Simulation summary

monoclinic HfO2, interstitial Ru atom, charge -1, spin 1/2, about C1 symmetry, nucleus: Hf with 7 O at 2.06 to 2.32 Å and 1 Ru at 2.68 Å, 2.68 Å from the atom with the most spin | DFT-HSE06 (remark: hardly checked against measurements for such a metal; this charge is never the stable one; the isotropic part lacks core polarization) | smallest-magnitude principal value of the ¹⁷⁷Hf hyperfine tensor 8.09 MHz | ¹⁷⁷Hf A-tensor eigenvalue of intermediate magnitude 8.59 MHz | largest-magnitude principal value of the ¹⁷⁷Hf hyperfine tensor 13.1 MHz